DFT results

α-cristobalite SiO2(101) with 4.9 single silanols per nm², band of the bend of CH bonded to two C and Mg (the 4th highest in wavenumber of 4 such; 3 modes per cell) at the reacting site after the step O-SiMe3* + MgCp2 → O-Mg(C5H5)* + Si(C5H5)Me3 (earlier: SiMe3(NMe2) binds at O-H and loses NMe2 as HNMe2), 1.6 nm² cell | DFT (PBEsol) (remark: such values missed their lab check in r2SCAN+rVV10; the product may have lower forms) | harmonic wavenumber (intensity-weighted mean) 761 cm-1